Calculated properties

Cs3KPt2C4 (P3m1) / GGA-PBE / shear modulus (Hill average): 14.17 GPa / Young's modulus (Hill average): 37.36 GPa / highest zone-centre vibration of the computed cell: 1823 cm⁻¹
Ga2Li2SeTe3 (Fmm2) / GGA-PBEsol / shear modulus (Hill average): 13.01 GPa / Young's modulus (Hill average): 34.65 GPa / highest zone-centre vibration of the computed cell: 373.3 cm⁻¹ / energy of mixing from LiGaSe2 and LiGaTe2 in the P-4m2 structure: 5.234 meV/atom / Poisson's ratio (Hill average): 0.331 / longitudinal speed of sound in a polycrystal: 3.329 km/s
ordered HgSe0.25S0.75 (Pmm2) / GGA-PBEsol (remark: doubtful) / shear modulus (Hill average): 13.98 GPa / Young's modulus (Hill average): 38.81 GPa / Poisson's ratio (Hill average): 0.388 / longitudinal speed of sound in a polycrystal: 3.146 km/s / transverse speed of sound in a polycrystal: 1.348 km/s / elastic Debye temperature: 152.4 K
Al3Ga3La2PdPt3 (P3m1) / PET-MAD-S 1.6 (machine-learned potential) / shear modulus (Hill average): 52.58 GPa / Young's modulus (Hill average): 135.1 GPa / highest zone-centre vibration of the computed cell: 402.6 cm⁻¹ / energy of mixing from La2Pd4Ga3Al3 and La2Pt4Ga3Al3 in the P6/mmm structure: -5.392 meV/atom
ordered CdTe0.75Se0.25 (P-43m) / GGA-PBEsol / shear modulus (Hill average): 14.33 GPa / Young's modulus (Hill average): 38.77 GPa / highest zone-centre vibration of the computed cell: 165.9 cm⁻¹ / energy of mixing from CdTe and CdSe in the F-43m structure: 9.787 meV/atom / Poisson's ratio (Hill average): 0.353 / longitudinal speed of sound in a polycrystal: 3.297 km/s
Ba2O6SnZr (Fm-3m) / MACE-MPA-0 (machine-learned potential) / shear modulus (Hill average): 83.54 GPa / Young's modulus (Hill average): 209.2 GPa / elastic constant C11: 259.7 GPa / elastic constant C12: 81.23 GPa / elastic constant C44: 79.96 GPa / Poisson's ratio (Hill average): 0.252
AlGaNP (R3m) / PET-MAD-S 1.6 (machine-learned potential) / shear modulus (Hill average): 60.07 GPa / Young's modulus (Hill average): 152.4 GPa / elastic constant C11: 183.2 GPa / elastic constant C12: 54.72 GPa / elastic constant C13: 67.20 GPa / elastic constant C33: 262.2 GPa
Ge3Mg2O8 (C2/m) / rigid-ion Morse (force field) / shear modulus (Hill average): 58.63 GPa / Young's modulus (Hill average): 156.8 GPa / Poisson's ratio (Hill average): 0.337 / longitudinal speed of sound in a polycrystal: 7.065 km/s / transverse speed of sound in a polycrystal: 3.504 km/s / elastic Debye temperature: 533.8 K